Computed values

amorphous HfO2 with 6.7 OH per nm², H2O adsorbed on a full inhibitor layer of 1,2,4-triazole (bound by triazole + OH* → C2H2N3* + H2O; 4.2 per nm²), 1.19 nm² cell by HSE06-D3(BJ)//r2SCAN+rVV10 (remark: r2SCAN+rVV10 missed its lab check on layers' densities and losses; one patch of a glass that a learned potential made) → molecular ΔE_ads (negative for binding) -0.82 eV
bare TiN(100), hydridodimethylaluminium adsorbed on a full inhibitor layer of butanethiol (bound by BuSH → C4H9S* + ½ H2; 5.6 per nm²), less one molecule per cell,, 1.78 nm² cell by r2SCAN+rVV10 (remark: not checked against measurements; the reference layer relaxed to a lower form) → molecular ΔE_ads (negative for binding) -1.16 eV